Computed values

orthorhombic ZrAgGaAl (Pmmm) by r²SCAN -> nearest neighbours (Ag–Al) 2.87 Å, nearest neighbours (Zr–Ga) 2.87 Å